Calculated properties

r2SCAN+rVV10 run on 2H-MoSeS finished: ΔE_hull = 6 meV per atom, cohesion energy = 4.79 eV atom⁻¹, density = 5.95 g/cc
r2SCAN+rVV10 run on C4H10N2O10Zn [C2/c] finished: average frequency weighted by the N partial VDOS = 930 cm⁻¹, average frequency weighted by the H partial VDOS = 1732 cm⁻¹, average frequency weighted by the Zn partial VDOS = 167 cm⁻¹, average frequency weighted by the C partial VDOS = 876 cm⁻¹, average frequency weighted by the O partial VDOS = 485 cm⁻¹
r2SCAN + spin-orbit coupling run on MgPSe2S [C2/m], electrons finished: thermopower S with 1e+18 carriers/cm³ at 300 K = -588 μV K⁻¹, thermopower S with 1e+19 carriers/cm³ at 300 K = -391 μV K⁻¹, thermopower S with 1e+20 carriers/cm³ at 300 K = -201 μV K⁻¹, thermopower S with 1e+21 carriers/cm³ at 300 K = -56 μV K⁻¹
r2SCAN + spin-orbit coupling run on beta-KSiH3, electrons finished: peak relaxation-time-normalized power factor at 300 K with S at least 100 μV K⁻¹ in absolute value = 12 ×10¹⁰ W/(m K² s)
r²SCAN run on MgZrN2 [R-3m], T/K = 600 finished: cutoff frequency for 50% of the phonon heat transport = 121 cm⁻¹, cutoff frequency for 90% of the phonon heat transport = 346 cm⁻¹
r2SCAN+U run on ZnCo3F8 [C222] (remark: without LO-TO splitting) finished: highest Γ-point phonon frequency = 481 cm⁻¹
r2SCAN and r2SCAN+rVV10 run on ordered Hf0.5Ti0.5S3 [Pm] (remark: signs depend on the cell's orientation) finished: electrooptic constant r31 = -0.17 pm/V, electrooptic constant r11 = 0.17 pm/V, electrooptic constant r53 = -0.11 pm/V, electrooptic constant r21 = 0.01 pm/V
r²SCAN run on Ti2SbP [P63/mmc], P 2p core level, reference: CoP, in space group 62 finished: BE relative to EF = 128.08 eV, core-level shift (CLS) = -1.42 eV, initial-state contribution to the core-level shift = -1.68 eV, relaxation contribution to the binding energy shift = 0.26 eV
r²SCAN run on SrZrTeO6 [P312] finished: 298 K rms displacement ⟨u_c²⟩^(1/2) of oxygen atoms = 0.098 Å, rms vibrational amplitude of oxygen in a direction perpendicular to c at 298 K = 0.092 Å
r²SCAN run on TiTa(PO4)3 [R3c] (remark: signs depend on the cell's orientation) finished: r33 (ionic) = -0.98 pm/V, r22 (ionic) = 0.54 pm/V, r13 (ionic) = 0.43 pm/V, r51 (ionic) = 0.17 pm/V
r²SCAN run on TiAuIn [F-43m] (remark: signs depend on the cell's orientation) finished: bare electronic contribution to r41 = -0.07 pm/V
r²SCAN run on SrZnAsO [P-3m1] finished: conduction band edge slope dE_c/dT at 300 K with fixed lattice parameters = -0.09 meV/K, conduction band edge shift due to zero-point motion in a fixed cell = -36 meV, fixed-lattice ΔE_CBM(300 K) = -54 meV
r2SCAN + spin-orbit coupling run on ZnAu2F8 [P21/c], holes (remark: The holes are so heavy that they may hop rather than move in bands, which the calculation assumes) finished: maximum power factor per unit relaxation time (PF/τ) at 300 K = 15 ×10¹⁰ W/(m K² s), maximum power factor per unit relaxation time (PF/τ) at 600 K = 18 ×10¹⁰ W/(m K² s), maximum power factor per unit relaxation time (PF/τ) at 900 K = 18 ×10¹⁰ W/(m K² s)
r²SCAN run on Ba2In2O5 [C2/m], at 300 K finished: median mean free path of heat-carrying phonons = 15 nm, median speed of heat-carrying phonons = 2.3 km/s, median phonon lifetime (heat-carrying modes) = 6.5 ps
r²SCAN run on Rb3PtH5 [P4/mbm] finished: ε∞ = 3.01, ionic contribution to the dielectric constant = 5.75, optical refractive index = 1.73, birefringence Δn = 0.042, reflectance in the transparent region below the gap = 0.072, αel = 17.1 Å³ per formula unit
r²SCAN run on orthorhombic CaGe2O5, T/K = 600 finished: κph ∥ a = 3.8 W/(m K), b-direction phonon thermal conductivity kph = 5.9 W/(m K), κL along c = 5.9 W/(m K)
HSE06 + spin-orbit coupling run on CaUO4 [R-3m], holes finished: thermopower S with 1e+18 carriers/cm³ at 900 K = 871 μV K⁻¹, thermopower S with 1e+19 carriers/cm³ at 900 K = 672 μV K⁻¹, thermopower S with 1e+20 carriers/cm³ at 900 K = 474 μV K⁻¹, thermopower S with 1e+21 carriers/cm³ at 900 K = 274 μV K⁻¹
r2SCAN+rVV10 run on Cu2HgSnTeSe3 [Cm] finished: average second-order on-site IFC of Cu atoms = 63 N/m, average second-order on-site IFC of Hg atoms = 65 N/m, average second-order on-site IFC of Sn atoms = 161 N/m, average second-order on-site IFC of Te atoms = 127 N/m, average second-order on-site IFC of Se atoms = 120 N/m
r²SCAN run on SrMgAsF [P4/nmm] finished: frequency of the highest polar LO mode = 351 cm⁻¹
HSE06 + spin-orbit coupling run on Sr(N3)2 [Fddd], holes (remark: The holes are so heavy that they may hop rather than move in bands, which the calculation assumes) finished: thermopower S with 1e+18 carriers/cm³ at 900 K = 872 μV K⁻¹, thermopower S with 1e+19 carriers/cm³ at 900 K = 674 μV K⁻¹, thermopower S with 1e+20 carriers/cm³ at 900 K = 476 μV K⁻¹, thermopower S with 1e+21 carriers/cm³ at 900 K = 278 μV K⁻¹
r²SCAN run on Y2Se2S [Cmcm] finished: nearest-neighbour bond length d(Y–S) = 2.69 Å, nearest-neighbour bond length d(Y–Se) = 2.84 Å
r2SCAN + spin-orbit coupling run on alpha-SnO [P4/nmm], electrons (remark: The undoped crystal's own electrons and holes change the coefficient by 10 μV/K or more up to 10¹⁹ per cm³ at 300 K, up to 10¹⁹ at 600 K and up to 10²⁰ at 900 K, and the second set's often at heavier doping and lower temperature too. Those values hang on the gap, and on giving electrons and holes the same relaxation time. r2SCAN usually makes a gap too narrow. HSE06 gives these bands a gap of 0.27 eV) finished: peak relaxation-time-normalized power factor at 600 K with S at least 100 μV K⁻¹ in absolute value = 13 ×10¹⁰ W/(m K² s), peak relaxation-time-normalized power factor at 900 K with S at least 100 μV K⁻¹ in absolute value = 22 ×10¹⁰ W/(m K² s)
r²SCAN run on defect chalcopyrite CdAl2S4 [I-4] finished: elastic stiffness C11 = 64.2 GPa, elastic stiffness C12 = 29.3 GPa, elastic stiffness C13 = 37.2 GPa, elastic stiffness C33 = 60.0 GPa, elastic stiffness C44 = 34.6 GPa, elastic stiffness C66 = 30.5 GPa
r2SCAN + spin-orbit coupling run on Ba2Cu2TeSF2 [P4mm], holes finished: thermopower S with 1e+18 carriers/cm³ at 900 K = 686 μV K⁻¹, thermopower S with 1e+19 carriers/cm³ at 900 K = 488 μV K⁻¹, thermopower S with 1e+20 carriers/cm³ at 900 K = 295 μV K⁻¹, thermopower S with 1e+21 carriers/cm³ at 900 K = 129 μV K⁻¹